| Compound | System | Method | Remark | Quadrupole coupling C_Q of ¹⁷O [MHz] |
|---|---|---|---|---|
| low-density amorphous InGaZnO<sub>4</sub> (5.53 g/cm³) | O atom (bonded to 2 In and 1 Zn at 1.91 to 2.19 Å), quenched sample no. 6, free of defects | r2SCAN with semicore states | such values missed their lab check; a learned potential made the glass; the sign means little, as η is near 1 | 2.00 |